First-principles data

## wurtzite silicon carbide, (0001) biaxial strain, ε = +0.75%
GGA-PBE results
me*: 0.36 m0
expt.: unstrained SiC (phase not stated): electron mass = 0.6 m_e

## ordered RbO₃I₀.₅Br₀.₅ (R3m, no. 160), (101̄0) biaxial strain, ε = +1%
r²SCAN results
lattice parameter c: 16.21 Å
mass density: 4.199 g/cm^3
mean nearest-neighbour (NN) spacing: 2.003 Å
min. I–1NN distance: 1.809 Å
longest I–X distance (X = first-shell neighbor): 1.809 Å